1. methylated amorphous SiO2 with 2.8 × 10¹⁴ Si-CH3/cm² and 1.4 × 10¹⁴ OH/cm² (SiOCH model), tris(dimethylamino)(methyl)silane adsorbed, 1.45 nm² supercell: optB88-vdW//r²SCAN+rVV10 (remark: not checked against measurements; one patch of a glass that a learned potential made; the slab may have a lower form) energy of molecular adsorption, with negative values meaning bound -1.08 eV